With r2SCAN, we obtain for the He interstitial in lutetium niobium oxide (LuNb3O6) (P6322) a ΔM_tot of the cell on adding one He atom of 0.00 μ_B.